We ran r²SCAN on AlSiTaO6 (space group P42nm) and found that its formation energy is -3.08 eV per atom. When Hf3Si2O10 (space group R-3m) is calculated with r²SCAN, the formation energy is -2.94 eV per atom. We ran DFT-LDA on K2SBr3Cl3 (space group Fmm2) and found that its formation energy is -1.20 eV per atom. When Mg4Zn4TeSSe6 (space group Cm) is calculated with MACE-MPA-0 (machine-learned potential), the formation energy is -0.95 eV per atom. When Fe4IrGa5 (space group P4/mmm) is calculated with OFR2 (remark: doubtful: it includes the strain energy of another functional's geometry), the formation energy is -0.11 eV per atom. When ScTi3Bi2P2 (space group P-6m2) (P3m1 order with 28% unlike pairs) is calculated with rMS-RPBEl (remark: doubtful: it includes the strain energy of another functional's geometry), the formation energy is -0.84 eV per atom. When Zn2OCl2 (space group Fddd) is calculated with r²SCAN, the formation energy is -1.35 eV per atom. When Ga5Sb2AsSe3 (space group Pmm2) is calculated with r2SCAN+SOC (remark: doubtful: it includes the strain energy of another functional's geometry), the formation energy is -0.45 eV per atom. We ran MACE-MPA-0 (machine-learned potential) on Ag2InGaS4 (space group I-42m) and found that its formation energy is -0.47 eV per atom. When Cu2PbGeS2Se2 (space group C2) is calculated with MACE-MPA-0 (machine-learned potential), the formation energy is -0.30 eV per atom. We ran DFT-LDA on MoC (space group P6_3/mmc) (remark: doubtful: it includes the strain energy of another functional's geometry) and found that its formation energy is -0.10 eV per atom. In the lab, MoC (phase not stated) shows a formation enthalpy of -2 kcal/mol, or -0.0434 eV/atom (298 K). We ran BLYP on Au2SbSe (space group R-3m) (remark: doubtful: it includes the strain energy of another functional's geometry) and found that its formation energy is 0.03 eV per atom. When Sc8AsP3S4 (space group R-3m) is calculated with PET-OMAD-S (machine-learned potential), the formation energy is -1.83 eV per atom. We ran SevenNet-l3i5 (machine-learned potential) on RbKBa2Sb2 (space group P-6m2) and found that its formation energy is -0.78 eV per atom. When Fe4Pt3Mn (space group C2/m) is calculated with PET-OMat-S (machine-learned potential), the formation energy is -0.14 eV per atom. We ran HSE on Mn2Zr2CSi2 (space group I4/mmm) (remark: doubtful: it includes the strain energy of another functional's geometry) and found that its formation energy is -0.31 eV per atom.